First-principles data

crystal  system  method  remark  result
adsorbed CO layer on the Si-terminated (210) surface of HfSi (lattice constants b < c < a)  cell cross-section 1.07 nm^2  r2SCAN+rVV10//rev-vdW-DF2  not checked against measurements; a forced packing, past saturation  integral adsorption energy per adsorbate at 15.0 nm⁻² (negative if bound) -0.70 eV
NO/Mo(321)  cell cross-section 1.11 nm^2  r2SCAN+rVV10//rev-vdW-DF2  at best metastable in rev-vdW-DF2  integral adsorption energy per adsorbate at 0.9 nm⁻² (negative if bound) -3.75 eV; integral adsorption energy per adsorbate at 3.6 nm⁻² (negative if bound) -3.86 eV
(111) facet of Al3Sc, Al/Sc-terminated, with adsorbed NH3  cell cross-section 1.16 nm^2  r2SCAN+rVV10//rev-vdW-DF2  not checked against measurements; at best metastable in rev-vdW-DF2; a forced packing, past saturation  integral adsorption energy per adsorbate at 6.0 nm⁻² (negative if bound) -0.49 eV
layer of adsorbed CH3 on silicon-terminated NbSi2 (10-12)  cell cross-section 1.53 nm^2  optB88-vdW//rev-vdW-DF2  not checked against measurements; the surface itself rearranges  integral adsorption energy per adsorbate at 6.5 nm⁻² (negative if bound) -2.36 eV; integral adsorption energy per adsorbate at 7.8 nm⁻² (negative if bound) -2.23 eV; integral adsorption energy per adsorbate at 9.1 nm⁻² (negative if bound) -2.09 eV
an adlayer of dmbd on Ru(0001)  1.59 nm² cell, dmbd: 2,3-dimethylbutadiene  optB88-vdW//rev-vdW-DF2  not checked against measurements; a forced packing, past saturation; lies above a mixture of thinner and denser layers in rev-vdW-DF2  integral adsorption energy per adsorbate at 3.1 nm⁻² (negative if bound) -1.46 eV
an adlayer of NO on Al-terminated θ-CuAl2(001)  1.46 nm² cell  RPBE//rev-vdW-DF2  not checked against measurements; the surface itself rearranges  integral adsorption energy per adsorbate at 5.5 nm⁻² (negative if bound) -3.07 eV; integral adsorption energy per adsorbate at 6.8 nm⁻² (negative if bound) -2.89 eV
layer of adsorbed CO on aluminum-terminated Al3Ta (110)  cell cross-section 1.4 nm^2  r2SCAN+rVV10//rev-vdW-DF2  not checked against measurements  integral adsorption energy per adsorbate at 0.7 nm⁻² (negative if bound) -0.94 eV; integral adsorption energy per adsorbate at 2.2 nm⁻² (negative if bound) -0.89 eV; integral adsorption energy per adsorbate at 4.3 nm⁻² (negative if bound) -0.83 eV; integral adsorption energy per adsorbate at 6.5 nm⁻² (negative if bound) -0.85 eV; integral adsorption energy per adsorbate at 8.6 nm⁻² (negative if bound) -0.83 eV; integral adsorption energy per adsorbate at 10.8 nm⁻² (negative if bound) -0.81 eV
an adlayer of NH3 on Ru/Si-terminated CsCl-type RuSi(110)  0.97 nm² cell  optB88-vdW//rev-vdW-DF2  not checked against measurements  integral adsorption energy per adsorbate at 8.2 nm⁻² (negative if bound) -0.42 eV